clean (110) surface of tungsten, HfI4 adsorbed on a full inhibitor layer of acetylacetone (enol) (bound by Hacac → C5H7O2* + ½ H2; 2.7 per nm²), less one molecule per cell,, 1.48 nm² supercell | r²SCAN+rVV10 | d_min(Hf_molecule–W_surface) 2.82 Å | height of the precursor's Hf relative to the undisturbed layer's topmost non-H atom -1.0 Å | net molecular charge in the adsorbed state (Bader partitioning) -0.45 e